formula; symmetry; method; result
LiPt(SO4)2; C2/m; r2SCAN shifted to the HSE06 gap; "refractive index at 25° from [001] at a wavelength of 589 nm 1.88; n (E ∥ b, λ = 589 nm) 1.96; RI at 589 nm (vibration direction 31° from a) 1.98"
Au2O6S; Pc, no. 7; r2SCAN; E_f -0.58 eV atom⁻¹